First-principles data

formula, symmetry, system, method, remark, result
aluminium arsenide, "F4̄3m, No. 216", "primary As recoil, E_PKA = 18.8 eV, one run, T = 0 K, 144 atoms, CN = 4 (Al), initial velocity along [0.32 -0.48 1], 26° off the PKA→bonded neighbor vector, impact parameter b = 1.1 Å to Al 2.2 Å ahead", r²SCAN molecular dynamics, -, E_kin of the PKA at 6.19 fs 17.54 eV; E_kin of the PKA at 7.87 fs 16.69 eV; E_kin of the PKA at 13.22 fs 12.72 eV; E_kin of the PKA at 19.52 fs 8.63 eV; E_kin of the PKA at 26.78 fs 6.62 eV; E_kin of the PKA at 41 fs 4.80 eV
a shorted capacitor of polar (Pca21) Hf0.5Zr0.5O2 (001) between W(110) electrodes, -, "8 cation planes thick, ordered alloy, bcc W strained to fit the film, abrupt single-domain model, polarization counted from cubic fluorite, polarized from bottom to top, with one added O atom between cation planes 1 and 2 from the bottom, one per 79 Å², neutral cell", r²SCAN+rVV10, not checked against measurements, "dNN(O–Zr) for the added O, after relaxation 2.08 angstrom; distance from the added O to the nearest O (after relaxation) 2.23 Å; dNN(O–Hf) for the added O, after relaxation 2.01 angstrom"
HCl on the Al/Ni-terminated (110) surface of NiAl at an initial H coverage of 12.8 atoms nm⁻², -, periodic surface cell of 0.94 square nanometres, rev-vdW-DF2, this method missed its lab check on clean surfaces, adsorption energy ΔE_ads (exothermic negative) -0.23 eV; ΔE_ads relative to the clean surface (positive = weaker adsorption) 0.01 eV
O vacancy with added N near the amorphous Al₂O₃/amorphous InGaZnO₄ interface, -, 0.4 angstroms inside the Al₂O₃ (amorphous) from interface 2, TASK, one site in one model; a metastable level in HSE06; the glass itself may hold the carrier; includes a wider rearrangement of the stack; the same calculation in HSE06 missed its lab check, "trap energy ET − EV for the +3/+2 transition, with respect to the a-InGaZnO₄ valence band 0.92 eV; trap energy ET − EV for the +2/+1 transition, with respect to the a-InGaZnO₄ valence band 0.48 eV"
gaseous tmeda, -, name: tetramethylethylenediamine, binary-encounter-Bethe (BEB) theory on G0W0 levels//ωB97X-D3(BJ), this method missed its lab check, maximum total electron ionization cross section σ_max 23.1 Å²
"reconstructed, unterminated β-Si₃N₄(0001) slab", -, "one impact of a neutral 25 eV C atom, impacting along the normal, with in-plane distances of 1.78 Å from N (0.8 Å below the surface top) and 0.46 Å from Si (1.9 Å below the surface top), at 0 K", r²SCAN molecular dynamics, "one trajectory, not a mean", "kinetic energy of the remaining atoms at the end of the simulation (479 fs) 4.19 eV; potential energy change at the end of the simulation (479 fs) -2.47 eV; E_diss (damping into the surrounding solid, end of the 479 fs run) 23.55 eV"
α-aluminium oxide, -, "N incorporated on the O sublattice adjacent to Zr incorporated on the Al sublattice (NO–ZrAl), charge -1, spin 1/2, about C1 symmetry, nucleus: Al with 6 O at 1.80 to 2.02 Å, 3.21 Å from the atom with the most spin", r²SCAN on HSE06 geometries, -, ²⁷Al quadrupolar coupling constant -4.57 MHz; net spin within the atom's Voronoi cell 0.007 electrons
amorphous In-Ga-Zn oxide (In:Ga:Zn = 3:2:1), -, "In atom (bonded to 5 O at 2.06 to 2.32 Å) (the higher in coupling of 2 such), defect-free, quenched sample 7", HSE06 on r²SCAN geometries, "such values missed their lab check, which had only other elements; a learned potential made the glass", nuclear quadrupole interaction constant C_Q(¹¹⁵In) 475 MHz
gas-phase protolysis Pt(CH3)Cp(OH)2 + H2O → PtCp(OH)3 + CH4, -, -, PW6B95-D3(BJ)//ωB97X-D3(BJ), the same calculation in ωB97M-V missed its lab check on activation energies, enthalpic barrier at 298 K from infinitely separated reactants along the singlet reaction path 193.5 kJ mol⁻¹
glassy In₂O₃, -, "reaction In-O + CH3OH → In-OCH3 + H-O of one molecule with one In-O bond, one representative scissile bond (2.16 Å), attacked In centre bound to 6 O, leaving-group O bound to 4 In at 100°, 110° and 127° to the scissile bond", r²SCAN+rVV10, this method missed its lab check on reaction energies; a learned potential made the glass; other bonds change too; the search is unsure in glasses with a metal; the molecule falls apart with no barrier; includes a lasting rearrangement of the glass, Gibbs free energy of reaction at 25 °C with each gas at 1 bar 3.76 eV; Gibbs free energy of reaction at 400 °C with each gas at 1 bar 4.57 eV; Gibbs free energy of reaction at 900 °C with each gas at 1 bar 5.61 eV
pristine anatase TiO₂(101), -, "O atom (bonded to H and O, and to Ti of the surface; donating an H bond to O) of intact adsorbed H2O2, adsorbed at an areal density of 0.86/nm²", PBEsol ΔSCF on r²SCAN+rVV10 geometries, "less sure, as electrons probably drifted into a level that the hole pulls down", "O 1s BE (vs. E_vac of the adsorbate-free surface, one-point calibration to experiment) 539.84 eV; XPS chemical shift of O 1s from the substrate component 4.17 eV"
P-4m2 phase of Si₃Ge with titanium substituted for 6.25% of its germanium atoms (7.5×10²⁰ dopants per cm³), -, "ordered alloy supercell, periodic charge-neutral doping, pristine r2SCAN lattice constants, SOC not included", LAK on r²SCAN geometries, not checked against measurements, number of free carriers per dopant atom in the host bands 0.00
interstitial O near the interface of amorphous HfO2 on amorphous InGaZnO4, -, "0.7 Å into the amorphous InGaZnO4 from interface 2, bonded to 1 Hf + 1 In + 1 O at charge +1, bonded to 2 Hf + 1 In at charge -2", HSE06 hybrid DFT, one site in one model; the glass itself may hold the carrier; the defect moves or rebonds away from this site; this method missed its lab check; includes rebonding, "1D configuration coordinate offset ΔQ, charge states 0/-2 13.2 amu^½ Å"
zinc-blende InP, F-43m, "Al migration by the interstitial mechanism, path: the lowest for long-range travel, charge +1", r2SCAN meta-GGA, a rival form or path lies close; this method missed its lab check, "Em(ΔV/V0 = -1.5%, hydrostatic strain) 0.855 eV; Em(ΔV/V0 = +1.5%, hydrostatic strain) 0.919 eV; activation energy for migration in the most favorable orientation, (001) biaxial strain of -2% 0.838 eV; activation energy for migration in the most favorable orientation, (001) biaxial strain of +2% 0.918 eV; migration energy at -1% strain under uniaxial stress along [110], most favorable orientation 0.847 eV; migration energy at +1% strain under uniaxial stress along [110], most favorable orientation 0.864 eV"
sinoite (disilicon dinitride oxide), -, "C diffusing interstitially, path: the lowest for long-range travel, charge 0", HSE06 hybrid DFT, a rival form or path lies close; a doubtful electronic state; not checked against measurements, "minimum eigenvalue of ΔPij = Pij(saddle) − ⟨Pij(ground state)⟩, averaged over orientations, P being the elastic dipole tensor (positive for expansion) -3.2 eV; intermediate principal value of the saddle-point elastic dipole tensor relative to the orientation-averaged ground state (positive = expansive) 0.8 eV; max. principal value of the migration dipole tensor, transition state minus orientational average of the ground state (> 0 for expansion) 10.1 eV"
bare Mo(110) slab, -, "O atom (in C11H10Co2O5; bonded to C, and to 3 Mo of the surface) of the adsorbed product of the step CCTBA → CO* + C11H10Co2O5* (CCTBA dissociates at its Co-C bond), adsorbed at an areal density of 0.89/nm²", PBEsol ΔSCF on r²SCAN+rVV10 geometries, not checked against measurements; the product may have lower forms, "ΔEB(O 1s) + Φ(adsorbate-free surface), relative to gaseous Co2(CO)6(HC≡CtBu), O bonded to C -2.71 eV"